Simulation summary

bare W(110) slab, reaction Mo(cht)(CO)3 → C10H7MoO3* + H* (by C-H scission; Mo(cht)(CO)3 = tricarbonyl(cycloheptatriene)molybdenum) at a full inhibitor layer of bis(dimethylamino)dimethylsilane (bound by SiMe2(NMe2)2 → SiC4H12N* + C2H6N*; 1.3 per nm²), less one molecule per cell,, 1.48 nm² periodic slab model; r2SCAN+rVV10; q_Bader of the reacting W atom at the transition state 0.35 e; q_Bader of the reacting C atom at the transition state -0.41 e; q_Bader of the reacting H atom at the transition state -0.14 e